First-principles data

Crystal & Symmetry & System & Method & Remark & Result \\
\hline
glassy InGaZnO₄ & - & O atom (of a hydroxyl; neighbours Ga at 2.08 Å (which has 5 O), Zn at 2.11 Å (4 O), In at 2.19 Å (5 O); H at 0.973 Å; 0.97 Å from the defect) at an O vacancy holding two H (charge +2; as one H on metal and a hydroxyl; the missing O was bonded to 2 In and 1 Ga; nearest metals Ga at 1.8 Å, In at 2.1 Å, In at 3.0 Å, Ga at 3.7 Å and Ga at 3.7 Å) & r2SCAN ΔSCF & a learned potential made the glass; without the cell's charged background, about 0.2 eV higher per unit of positive charge & O 1s core-level binding energy shift relative to the O average in the defect-free film 1.61 eV \\
clean Si(001)-(2×1) with a subsurface P atom under the reaction site & - & reaction SiH3CH3(g) → SiH2CH3* + H* (dissociative adsorption) at the two atoms of one dimer (bare Si and bare Si), 2.36 nm² cell & transition-state theory on HSE06-D3(BJ)//r2SCAN+rVV10 & r2SCAN+rVV10 missed its lab check on barriers; its electronic state is in doubt & common logarithm of the rate constant in s⁻¹ for the adsorbed reactant to cross the barrier at 800 °C 10.9; common logarithm of the rate constant in s⁻¹ for the adsorbed reactant to cross the barrier at 1000 °C 11.1 \\
CCHCHCHCC adsorbed on Si-terminated TiSi(210) (axes b < c < a) & - & - & rev-vdW-DF2 & - & net Bader charge of the adsorbate -3.05 e; change in work function due to adsorption of one adsorbate per 0.97 nm² -0.18 eV; highest harmonic wavenumber of the adsorbate 3060 cm⁻¹ \\
the gas-phase silylation SiH3N(CH3)2 + SiH2Cl2 → CH3N(CH3)SiH2SiHCl2 + H2 & - & - & r2SCAN-D4//ωB97X-D3(BJ) & not checked against measurements & enthalpic barrier at 298 K from infinitely separated reactants along the singlet reaction path 189.7 kJ mol⁻¹ \\
dinickel silicide & Pnma & H at a vacancy trap on the Si sublattice, H next to 5 Ni & DFT-r2SCAN & - & smallest ħω of the three localized H modes in a rigid host lattice 76 meV; energy quantum of the second-highest of the three localised hydrogen vibrations with the host held fixed 100 meV; highest H vibrational frequency ħω in the rigid-lattice approximation 102 meV \\
RhH(ads) → Rh(ads) + H(ads) on mixed Al/Rh-terminated RhAl(110) & - & - & RPBE//rev-vdW-DF2 & - & activation energy from the adsorbed reactant 0.14 eV \\
aqueous-phase reaction between SiF₃(CH₃) and H₃PO₄ giving SiF₃(OP(O)(OH)₂) and CH₄ & - & undissociated molecules at 1 mol/L in pure water, no explicit solvent & ωB97M-V/C-PCM//B3LYP-D4 & checked against only a few measurements & Gibbs free energy of reaction at 25 °C -65.6 kJ mol⁻¹ \\
zinc-blende Si₀.₅Ge₀.₅ & F4̄3m & Pᵢ migration, an ordered alloy, path: the lowest for long-range travel, charge +1 & DD-r2SCAN & not checked against measurements & migration barrier 0.50 eV \\
a-SiO₂ (4.1 OH/nm²) & - & reaction [C2H3O2]* + Ru(EtCp)2 → EtCp* + [C2H3O2]Ru(EtCp) (Ru(EtCp)2 = bis(ethylcyclopentadienyl)ruthenium) at a full inhibitor layer of acetic acid (bound by AcOH + OH* → C2H3O2* + H2O; 3.4 per nm²), less one molecule per cell,, 1.45 nm² cell & rev-vdW-DF2//r2SCAN+rVV10 & not checked against measurements; from a constrained structure, not a true saddle; one patch of a glass that a learned potential made; the slab has a lower form & TS energy relative to separated reactants 2.23 eV; barrier height measured from the adsorbed state 2.92 eV \\
β-Ga2O3 & C2/m & Mg on Ga's site next to interstitial H, charge +1, spin 1/2, on the Ga site with 6 O at a mean 2.00 Å, about C1 symmetry, nucleus: Ga with 4 O at 1.80 to 1.92 Å, 1.92 Å from the atom with the most spin & r2SCAN on HSE06 geometries & - & C_Q(⁶⁹Ga) 28.5 MHz; net unpaired spin inside the atomic Voronoi polyhedron -0.006 electrons \\
β-Si3N4(0001) with 6.0 NH2 and 6.0 NH per nm² & - & reaction N-H* + AlMe3 → N-AlMe2* + CH4 (first ligand exchange), 1.50 nm² cell & transition-state theory on RPBE//r2SCAN+rVV10 & r2SCAN+rVV10 missed its lab check on barriers & common logarithm of the rate constant in s⁻¹ for the adsorbed reactant to cross the barrier at 400 °C 4.9 \\
pristine TiN(100) & - & reaction [C5H8O2]H* + RuO4 → [C5H8O2]ORuO2(OH)* at a full inhibitor layer of pivalic acid (bound by tBuCOOH → C5H9O2* + ½ H2; 3.9 per nm²), 1.78 nm² cell & optB88-vdW//r2SCAN+rVV10 & not checked against measurements; the reference layer relaxed to a lower form & ΔE, separated reactants → adsorbed products -0.93 eV \\
wurtzite AlN with silicon substituted on 6.25% of cation sites and a compensating cation-vacancy concentration of 2.08% of cation sites & - & (0001) film at 0% biaxial strain, one quasi-random Al44Si3N48 cell, single domain & DFT (LDA) & not checked against measurements & elastic constant C11 384 GPa; elastic constant C12 139 GPa; elastic constant C13 109 GPa; elastic constant C33 359 GPa; elastic constant C44 112 GPa \\
a single Au adatom at an A step (with a square microfacet) of Cu(111) & - & - & r2SCAN+rVV10 & - & energy at the lower step edge relative to the terrace -0.664 eV \\
clean Si(001)-(2×1) apart from the reaction site & - & reaction Cl* + H* → HCl(g) (recombinative desorption) at neighbouring atoms of two dimers in one row (Si-Cl and Sn-H), 2.36 nm² cell & RPBE//r2SCAN+rVV10 & not checked against measurements; a state with two lone dangling bonds may have a lower, spin-polarized form & reaction energy with products at infinite separation 1.11 eV; surface reaction energy excluding product desorption 1.44 eV; E_des of the gaseous product -0.33 eV \\
ruthenium metal & P6₃/mmc & Clᵢ migration, in the fastest direction, nearly isotropic, under 1 bar of Cl2, as if the solution stayed dilute and no compound formed & PBEsol + harmonic transition-state theory on rescaled r2SCAN geometries and vibrations & not checked against measurements; the small cell strains the interstitial, raising its energy; the small cell strains the saddle, raising its energy & log₁₀ of the permeability Φ (atoms m⁻¹ s⁻¹) at 100 °C -85.2; log₁₀ of the permeability Φ (atoms m⁻¹ s⁻¹) at 400 °C -39.5; log₁₀ of the permeability Φ (atoms m⁻¹ s⁻¹) at 800 °C -18.2 \\
reaction Rh(cod)* → Rh(cyclo[CH2CH2CHCHCH2CHCHCH])* + H* on Rh(111) & - & cod: 1,5-cyclooctadiene & harmonic transition-state theory on rev-vdW-DF2 & this method missed its lab check on barriers & log10(k_f/s⁻¹) at 200 °C 3.3; log10(k_f/s⁻¹) at 300 °C 4.9; log10(k_f/s⁻¹) at 400 °C 6.0; log10 of the reverse rate coefficient in s⁻¹ per surface site at 300 °C, for unit coverages of the reacting species 4.9 \\
CH₂CCH on the Al/Sc-terminated (111) surface of Al₃Sc & - & - & optB88-vdW//rev-vdW-DF2 & the same calculation in rev-vdW-DF2 missed its lab check & E_f (vs. CH₄(g), H₂(g)) 3.24 eV \\
cleavage of the TaH–O bond in gas-phase Ta(O)H & - & - & PBE0-D3(BJ)//ωB97X-D3(BJ) & not checked against measurements; includes a large, rough spin-orbit shift; a ground state's spin is unsure & BDE(0 K) 8.11 eV \\
N dopant at the O site of amorphous Ga-Zn-O with cation ratio Ga:Zn = 1:1 & - & charge -1, as a nitride ion, with N bonded to Ga at 1.83 Å, Zn at 1.88 Å, Zn at 1.97 Å, Ga at 1.99 Å & DFT-r2SCAN & a learned potential made the glass & highest local vibrational mode frequency of the defect (harmonic, frozen host) 759 cm⁻¹; Bader charge on that N atom -1.63 e \\
wurtzite Al₀.₇₅Sc₀.₂₅N with substitutional Ca on 6.25% of cations, charge-compensated by N vacancies on 2.08% of the N sublattice & - & stress-free, one quasi-random Al33Sc12Ca3N47 cell & r2SCAN+rVV10 & - & mean net Bader charge of Al 2.49 e; mean net Bader charge of Sc 1.89 e; mean net Bader charge of Ca 1.43 e; mean net Bader charge of N -2.32 e \\
gas-phase dissociative ionization e⁻ + Mo(O)Et → MoEt⁺ (rearranged) + O + 2 e⁻ & - & - & CCSD(T)//ωB97X-D3(BJ) & not checked against measurements; some of this molecule's thresholds have a large triples correction & thermochemical threshold E_th(0 K) 12.87 eV \\
gas-phase reaction TiCl4 → TiCl3 + Cl & - & - & a collision-limit estimate on PBE0-D3(BJ) & not checked against measurements & upper limit of log10 k∞ (k∞ in s⁻¹) at 200 °C -23.2; upper limit of log10 k∞ (k∞ in s⁻¹) at 300 °C -16.1; upper limit of log10 k∞ (k∞ in s⁻¹) at 400 °C -11.2 \\
water-induced Si–O bond scission in aqueous SiF₃-OSi(OH)F₂ (a molecular model of SiO₂) & - & 3 further explicit waters, in pure water, associative path & ωB97M-V/C-PCM//B3LYP-D4 & this method missed its lab check & overall free-energy barrier ΔG‡ (25 °C, largest climb from the reactants or any earlier minimum) 24.3 kJ mol⁻¹; log10 of the Eyring rate constant per bond (s⁻¹) in pure water at 25 °C 8.5 \\
NaBi & P4/mmm & r2SCAN structure & LAK + Boltzmann transport with a constant mean free path & the same calculation in r2SCAN missed its lab check; without dispersion, so weakly bound layers or chains may lie too far apart; the lattice has imaginary phonons at 295 K in one or more functionals; so anisotropic that a polycrystal's value can lie far from the mean & apparent carrier concentration from the magnitude of the mean Hall coefficient at 295 K 3.75 ×10²² cm⁻³; Hall mobility μ_H at 295 K per nanometer of mean free path 1.35 cm²/(V s) \\
bare Mo(110) versus AlN(0001), with NH2 on three in four of the top Al atoms and NH3 on the rest & - & initial uptake of MoO2Cl2 after the inhibitor butylphosphonic acid (100 Pa; a layer with a one-molecule gap in each cell wherever it stays), precursor at 10 Pa & transition-state theory on rev-vdW-DF2//r2SCAN+rVV10 (no better than guessing on published processes) & this method missed its lab check on sticking probabilities; first steps on ideal surfaces, not a film's selectivity; the limits are for a further step that takes 1 s or no time; this approach missed its lab check on selectivity & lower limit of log10 of the uptake-rate ratio Mo(110)/AlN at 250 °C -10.3; upper bound for the uptake rate on Mo(110) relative to that on AlN, as log10, at 250 °C -7.1 \\
Pca2_1 Hf₀.₅Zr₀.₅O₂:Sn with 6.25% Sn on the cation sublattice and 3.12% uncompensated O vacancies on the O sublattice & - & stress-free, one quasi-random Hf15Zr15Sn2O62 cell, uniform polarization reversal with the polar and spacer layers swapping roles & r2SCAN+rVV10 & - & volume per cation at the transition state 33.89 Å^3; computed bandgap (at the transition state) 2.90 eV \\
a-InGaZnO (In:Ga:Zn = 1:4:1) & - & Ga atom (bonded to 4 O at 1.81 to 1.92 Å), defect-free, quenched sample 2 & r2SCAN with semicore states & such values missed their lab check; a learned potential made the glass & C_Q(⁷¹Ga) 21.6 MHz \\
gaseous ZrO(OH)2 & - & name: dihydroxooxozirconium & ωB97X-D3(BJ) & - & zero-point energy correction 0.772 eV; lowest normal-mode frequency (harmonic) 75 cm⁻¹; highest vibrational frequency in the harmonic approximation 3970 cm⁻¹ \\
a-SiCN:H with 39 at.% H (modeled as Si₃₆N₂₂C₂₈H₅₄) & - & reaction Si-C + HBr → Si-Br + H-C of one molecule with one Si-C bond, at one 1.91 Å bond picked as typical, with the attacked Si bonded to 1 N and 3 C, and the leaving C to 4 Si at angles of 99°, 102° and 108° to the bond & r2SCAN+rVV10 & this method missed its lab check on reaction energies; the glass is a bond-switching model; the molecule splits at another bond first & reaction Gibbs energy at 25 °C and 1 bar partial pressure of each gas 0.98 eV; reaction Gibbs energy at 400 °C and 1 bar partial pressure of each gas 1.57 eV; reaction Gibbs energy at 900 °C and 1 bar partial pressure of each gas 2.33 eV \\
La,Si-codoped m-ZrO₂ (P21/c), 12.5% La and 6.25% Si per cation site, compensating V_O on 3.12% of O sites & - & stress-free, one quasi-random Zr26La4Si2O62 cell & r2SCAN+rVV10 & - & mass per unit volume 5.683 g/cm3; effective polar phonon frequency 320 cm⁻¹ \\
a-InGaZnO (In:Ga:Zn = 2:2:1) & - & O atom (bonded to 1 In and 2 Ga; 2.72 Å from the defect) at interstitial H (charge -1; as H on metal; nearest metals Zn at 1.7 Å, Ga at 1.7 Å, Ga at 3.1 Å, Ga at 3.4 Å and Zn at 3.5 Å) & LAK on r2SCAN geometries & such values missed their lab check; a learned potential made the glass; usually not the lowest form at this charge & ¹⁷O quadrupolar coupling constant C_Q 5.39 MHz \\